formula  symmetry  case  theory  remark  result  lab value
tetragonal ZrGeAs  P4/nmm, No. 129  -  r2SCAN  -  magnetic moment per atom 0.0 μB/atom  -
orthorhombic La2O3Te  Cmm2, No. 35  -  r2SCAN+rVV10  -  ΔEf -3.0 eV/atom  -
tetragonal Co2LaBaO6  P4/nmm, No. 129  -  r2SCAN  -  calculated density 6.98 g/cm^3; energy above the convex hull of competing phases 49 meV per atom; cohesive energy 5.49 eV/atom  -
orthorhombic H6Si2O  Cmc21, No. 36  -  r2SCAN+D4  -  ΔEf -0.4 eV/atom  -
BaPb2CoO5  I4/mcm  -  r2SCAN  -  ΔEf -1.6 eV/atom  -
triclinic PbO3H3  P1, No. 1  -  r2SCAN  -  cell volume per atom 10 Å³ per atom  -
Lu5Pt2In4  Pbam  -  r2SCAN  -  calculated density 11.36 g/cm^3; energy above the convex hull of competing phases -68 meV per atom; cohesive energy 4.78 eV/atom; DOS at the Fermi level 0.45 per eV per atom  -
tetragonal Be2Pt  P4/nmm, No. 129  -  r2SCAN  -  G 51 GPa; modulus of elasticity in tension 138 GPa  -
beta-NaHSO4  -  -  r2SCAN+rVV10  -  ΔEf -1.7 eV/atom  NaHSO4 (P-1): formation enthalpy = -1125.5 kJ/mol (298 K)
triclinic Sn4PdBa5  P-1, No. 2  -  r2SCAN  -  calculated density 5.45 g/cm^3; energy above the convex hull of competing phases 51 meV per atom; cohesive energy 3.50 eV/atom; DOS at the Fermi level 0.29 per eV per atom  -
trigonal Li2SiF6  P321, No. 150  -  r2SCAN  -  calculated density 2.99 g/cm^3; energy above the convex hull of competing phases -78 meV per atom; cohesive energy 4.84 eV/atom  density = 2.8 g/cm³ (hexagonal)
monoclinic CuY2Ge2  C2/m, No. 12  -  r2SCAN  the magnetic order is undecided  maximum local moment m_max 0.17 Bohr magnetons; saturation magnetization 0.07 T; magnitude of the spin polarization at the Fermi level 38 %  -
matlockite-type BaIF  P4/nmm  -  HSE06  -  ΔEf -3.1 eV/atom  -
trigonal Ti3HC2O2  P-3m1, No. 164  -  PBE  -  ΔEf -1.5 eV/atom  -
HoCu2Si2  I4/mmm  -  r2SCAN  -  cell volume per atom 15 Å³ per atom  -
monoclinic Mn2O3  C2/c, No. 15  double counting: following, kelvin: 600  PBEsol+DMFT at 600 K  -  relative spectral weight of the magnetic ions at the poorer edge of that gap 66 %  -